DFT results

According to rev-vdW-DF2, CH3_ads on platinum (111) has a shortest adsorbate-to-substrate C–Pt bond distance of 2.07 angstrom and a d(C–H) in the adsorbate of 1.10 angstrom.